Calculated properties

DFT-r2SCAN run on Zr3GeO8 in C2/m finished: mean distance between the zirconium site and the 6 closest atoms = 2.100 Å
DFT-r2SCAN run on MgZn2SSe2 in Imm2 finished: lattice parameter a = 3.994 Å, lattice constant b = 4.013 Å, c = 17.02 Å, mass per unit volume = 4.201 g/cm^3, average nearest-neighbor distance = 2.426 Å, average distance between Se and its 4 nearest neighbours = 2.475 Å
DFT-PBEsol run on Ca2SnPb3Te6 in C2 (remark: doubtful: it relaxed to a cell whose proportions differ from the given one's by over 8%) finished: electron effective mass m* = 0.14 m0
PET-MAD-S 1.6 (machine-learned potential) run on ordered Sn0.1Si0.4Ge0.5 in R3m finished: heat of formation = 0.05 eV atom⁻¹
r2SCAN+rVV10 run on BN in Fmm2, at 1.5 GPa finished: lattice parameter a = 2.501 Å, lattice constant b = 6.333 Å, c = 4.323 Å, mass per unit volume = 2.408 g/cm^3, average nearest-neighbor distance = 1.442 Å, shortest N nearest-neighbour distance = 1.442 Å [lab value: BN (cubic (β), F-43m) at ambient pressure: density = 3480 kg/m³]
DFT-HSE06 run on GaIn3N3As in P3m1 finished: min. optical phonon freq. at Γ (imag. as negative) = 34.69 cm-1
HSEsol run on MgNbCo2 in P4/mmm finished: min. optical phonon freq. at Γ (imag. as negative) = 174.9 cm-1
DFT-HSE06 run on MgHgBeS3 in Imm2, ε_biax = -1.5% in the (001) plane finished: calculated bandgap energy = 2.56 eV
EV93 run on Cd2HfO4 in C2/m finished: mean high-frequency relative permittivity = 4.465, n_avg (long-wavelength limit, mean over directions) = 2.113
HSE06+BSE run on Ca2MnI6 in P-31m finished: exciton binding energy (lowest direct state) = 0.926 eV, photon energy of the first optically allowed exciton resonance = 3.580 eV, n at 589 nm including e–h interaction = 2.070
DFT (LDA) run on ordered In0.6Al0.4P0.8Sb0.2 in R3m finished: near-Fermi-level density of states (DOS, window half-width ≈ 0.2 eV) = 0.071 states/eV per atom
r2SCAN+D3(BJ) run on ordered TiS1.25Te0.75 in P3m1, +2.4% uniaxial strain parallel to [11-20] finished: near-Fermi-level density of states (DOS, window half-width ≈ 0.4 eV) = 0.480 states/eV per atom, strain energy per atom = 3.539 meV/atom, stress along the uniaxial loading direction (positive for tension) = 2.289 GPa